When a gain peak (mostly the wag of CH2 bonded to C and Si) in the infrared difference spectrum (after less before, reacting groups only, field normal to the surface, 20 cm-1 line width) of the step O-H* + Si(nPr)(OMe)3 → O-Si(nPr)(OMe)2* + MeOH on amorphous SiO2 surface with 4.1 OH groups per nm² (1.5 nm² cell) is calculated with r²SCAN+rVV10 (remark: not checked against measurements; one small patch, and a learned potential made the glass; the product may have lower forms), the IR intensity increase ΔI per cell, as one line of the same peak height is 28 km/mol.

We ran r²SCAN+rVV10 on a gain peak (mostly the O-H stretch of hydrogen-bonded OH bonded to two Hf) in the infrared difference spectrum (after less before, reacting groups only, field normal to the surface, 20 cm-1 line width) of the step O-H* + O-HfCl3* → (O)2HfCl2* + HCl (earlier: HfCl4 binds at O-H and loses Cl as HCl) on hydroxylated (-111) surface of monoclinic HfO2 with 2.3 terminal OH/nm² and 2.3 bridging OH/nm² (1.3 nm² cell) (remark: not checked against measurements; the product may have lower forms) and found that its IR intensity increase ΔI per cell, as one line of the same peak height is 27 km/mol.

When a gain peak (mostly the Ge-H stretch of GeH bonded to three Si) in the infrared difference spectrum (after less before, reacting groups only, field normal to the surface, 20 cm-1 line width) of the step GeH4(g) → GeH3* + H* (at neighbouring atoms of two dimers in one row (bare Ge and bare Ge)) on clean 2×1-reconstructed Si(001) surface (2.4 nm² cell) is calculated with r²SCAN+rVV10 (remark: not checked against measurements; this method's intensities are noisy on Si and Ge, and weak ones by twofold or more; the product may have lower forms), the IR intensity increase ΔI per cell, as one line of the same peak height is 16 km/mol.

When a gain peak (mostly the antisymmetric N-C stretch of CH3 bonded to N) in the infrared difference spectrum (after less before, reacting groups only, field normal to the surface, 20 cm-1 line width) of the step Ge-H* + SiMe3(NMe2) → Ge-NMe2* + SiHMe3 on Ge(100)-(2×1), with one H on each dimer atom (1.3 nm² cell) is calculated with r²SCAN+rVV10 (remark: not checked against measurements; this method's intensities are noisy on Si and Ge, and weak ones by twofold or more; the product may have lower forms), the IR intensity increase ΔI per cell, as one line of the same peak height is 3.0 km/mol.

When a gain peak (mostly the N-H stretch of hydrogen-bonded NH bonded to two Si; the lower in wavenumber of 2 such) in the infrared difference spectrum (after less before, reacting groups only, field normal to the surface, 20 cm-1 line width) of the step N-H* + SiMe2(NMe2)2 → N-SiMe2(NMe2)* + HNMe2 on β-Si3N4(0001) with 6.0 NH2/nm² and 6.0 NH/nm² (1.5 nm² cell) is calculated with r²SCAN+rVV10 (remark: not checked against measurements; the product may have lower forms), the IR intensity increase ΔI per cell, as one line of the same peak height is 29 km/mol.

We ran r²SCAN+rVV10 on a gain peak (mostly the N-H stretch of hydrogen-bonded NH bonded to three Al) in the infrared difference spectrum (after less before, reacting groups only, field normal to the surface, 20 cm-1 line width) of the step N-H* + MoO2Cl2 → N-MoO2Cl* + HCl on AlN(10-10) fully covered with Al–NH2 and N–H groups (one adsorbate per top-layer Al or N) (0.9 nm² cell) (remark: not checked against measurements; the product may have lower forms) and found that its IR intensity increase ΔI per cell, as one line of the same peak height is 82 km/mol.

We ran r²SCAN+rVV10 on a gain peak (mostly the antisymmetric deformation of CH3 bonded to Si; the lower in wavenumber of 2 such) in the infrared difference spectrum (after less before, reacting groups only, field normal to the surface, 20 cm-1 line width) of the step O-H* + SiMe3Cl → O-SiMe3* + HCl on hydroxylated α-Al2O3(0001) with a bridging OH density of 15.3 nm⁻² (1.4 nm² cell) (remark: not checked against measurements; the product may have lower forms) and found that its IR intensity increase ΔI per cell, as one line of the same peak height is 1.2 km/mol.

When a gain peak (mostly the antisymmetric deformation of CH3 bonded to C) in the infrared difference spectrum (after less before, reacting groups only, field normal to the surface, 20 cm-1 line width) of the step AsH2C(CH3)3(g) → AsHC(CH3)3* + H* (at two bonded surface atoms (bare Al and bare As)) on clean AlAs(110) (1.4 nm² cell) is calculated with r²SCAN+rVV10 (remark: not checked against measurements; the product may have lower forms), the IR intensity increase ΔI per cell, as one line of the same peak height is 4.0 km/mol.

When a gain peak (mostly the bend of CH bonded to three C) in the infrared difference spectrum (after less before, reacting groups only, field normal to the surface, 20 cm-1 line width) of the step C-H* + MoO2Cl2 → C-MoO2Cl* + HCl on H-terminated diamond(111) (one H per surface C atom) (0.9 nm² cell) is calculated with r²SCAN+rVV10 (remark: not checked against measurements; the product may have lower forms), the IR intensity increase ΔI per cell, as one line of the same peak height is 1.3 km/mol.